Simulation summary

Compound & Case & Method & Remark & C_Q (e²qQ/h) of ⁶⁷Zn [MHz] \\
\hline
low-density amorphous structure of InGaZnO₄ at 4.75 grams per cubic centimetre & Zn atom (bonded to 4 O; 3.86 Å from the defect) at interstitial H (charge -1; as H on metal; nearest metals Zn at 1.6 Å, Zn at 1.7 Å, Ga at 3.7 Å, In at 3.8 Å and Zn at 3.9 Å) & LAK on r2SCAN geometries & such values missed their lab check; a learned potential made the glass; usually not the lowest form at this charge; includes a lasting rearrangement of the glass & -21.4 \\